Al<sub>3</sub>AuRu<sub>2</sub> (110) in P4/mmm, 10.9-Å-thick slab; DFT-LDA; electron work function: 5.0 eV
NiIrBaSi<sub>2</sub> (100) in I-4m2, 8.0-Å-thick slab; r2SCAN+rVV10; electron work function: 3.2 eV
ZnCoRuTa (110) in F-43m, 8.5-Å-thick slab; BLYP; electron work function: 4.0 eV
WCr3 in Fm-3m, (110) surface, 10.3 Å film; DFT (PBEsol); electron work function: 4.9 eV
Sn<sub>2</sub>SiGe<sub>2</sub> (010) in C2/m, 7.6-Å-thick slab; OFR2; electron work function: 4.3 eV
Ti3Co2Al3 in P-62m, (10-10) surface, 11.6 Å film; TM; electron work function: 4.1 eV
GaMn<sub>2</sub>Ge (110) in I4mm, 7.7-Å-thick slab; DFT (r2SCAN); electron work function: 4.4 eV
AlZn<sub>3</sub>Sc<sub>2</sub> (10-10) in P6<sub>3</sub>/mmc, 4.5-Å-thick slab; rev-vdW-DF2; electron work function: 3.8 eV
PtTi<sub>6</sub>Te<sub>2</sub> (10-10) in P-62m, 18.7-Å-thick slab; DFT (r2SCAN); electron work function: 3.8 eV
Mg5Pt2 in C2/c, (001) surface, 7.5 Å film; hybrid DFT (HSE06); electron work function: 3.9 eV
CeCoSb2 in P4/nmm, (101) surface, 11.8 Å film; GAM (remark: doubtful); electron work function: 4.2 eV
V<sub>5</sub>Sb<sub>4</sub> (110) in I4/m, 13.8-Å-thick slab; DFT (r2SCAN); electron work function: 4.4 eV
IrSc<sub>6</sub>As<sub>2</sub> (10-10) in P-62m, 6.3-Å-thick slab; DFT (r2SCAN); electron work function: 3.1 eV
GaTi<sub>3</sub> (100) in Pmmn, 9.2-Å-thick slab; DFT (r2SCAN); electron work function: 4.4 eV
Ta2RuAl3 in P63/mmc, (10-10) surface, 13.3 Å film; DFT (PBEsol); electron work function: 4.1 eV
AlSc<sub>2</sub>Y (110) in P4mm, 11.7-Å-thick slab; WC; electron work function: 3.2 eV
Pt<sub>2</sub>B (010) in Pnnm, 8.4-Å-thick slab; r2SCAN+SOC; electron work function: 5.0 eV
CrV (010) in Cmmm, 8.3-Å-thick slab; DFT (PBEsol); electron work function: 4.9 eV
AlCu<sub>2</sub>Ta (110) in P4mm, 9.9-Å-thick slab; r2SCAN-L; electron work function: 4.3 eV
CdZr (001) in P4/nmm, 8.9-Å-thick slab; hybrid DFT (HSE06); electron work function: 3.8 eV
RhFe<sub>4</sub>Ti<sub>5</sub> (110) in P4/mmm, 8.3-Å-thick slab; DFT (r2SCAN) (remark: doubtful); electron work function: 4.5 eV
MoAl in P4/nmm, (100) surface, 9.6 Å film; vdW-DF-cx; electron work function: 4.2 eV
BaPdCuGa in R3m, (11-20) surface, 8.7 Å film; TM; electron work function: 3.0 eV
VCr3 in Cmcm, (001) surface, 8.1 Å film; DFT (r2SCAN); electron work function: 4.9 eV